First-principles data

ZnLi [Pm-3m] by LDA => DOS within ~0.2 eV of E$_{F}$ 0.312 states/eV per atom, mean Fermi speed 10.46 10⁵ m/s
Fe$_{3}$Cu$_{3}$Se$_{4}$ [Cm] by PET-OMat-S (machine-learned potential) => G$_{Hill}$ 20.81 GPa, Young's modulus (Voigt–Reuss–Hill average) 55.26 GPa
Co2NiGe2Si [P3m1] by MACE-MPA-0 (machine-learned potential) (remark: doubtful: it relaxed to a cell whose proportions differ from the given one's by over 8%) => enthalpy of formation -0.13 eV per atom
NaLi$_{2}$F$_{3}$ [P2/m], -1% biaxial strain in the (010) plane by PBEsol => maximum distance from Na to its first-shell neighbors 2.189 Å, out-of-plane strain normal to (010) 0.679 %
Pb$_{2}$SbNbO$_{6}$ [Amm2], +0.8% biaxial strain in the (001) plane by PBE => m$_{h}$* (harmonic average over directions) 0.919 m0
SnSSe, nanosheet by HSE06@PBE (remark: doubtful) => ionisation energy 6.30 eV
GaAl$_{2}$P$_{2}$As [Cm] by PBE+D3(BJ) (remark: doubtful: it includes the strain energy of another functional's geometry) => enthalpy of formation -0.47 eV per atom
In$_{4}$Ga$_{3}$P$_{7}$ [R3m] by MS2 => theoretical bandgap 0.94 eV